Calculated properties

[LAK ΔSCF on r2SCAN geometries] InGaZnO4 in a low-density amorphous state at 5.53 g/cm³, Ga atom (with a share of the trapped electrons; neighbours O at 1.86, 1.87 and 1.89 Å; nearest metal Zn at 2.50 Å; 1.62 Å from the defect) at an O vacancy (charge 0; the missing O was bonded to 2 In, 1 Ga and 1 Zn; nearest metals Zn at 1.5 Å, Ga at 1.6 Å, In at 2.3 Å, In at 2.6 Å and Zn at 3.8 Å) (remark: not checked against measurements; a learned potential made the glass): Ga 2p XPS binding energy shift vs. the mean over Ga atoms in the defect-free film = -0.41 eV